Simulation summary

r2SCAN meta-GGA gives arsenic replacing nitrogen in boron nitride (BN) (F-43m) (charge state +2) (remark: rough, as its electronic state depends on the k-points) an off-centre shift of arsenic relative to the lattice site of 0.09 Å.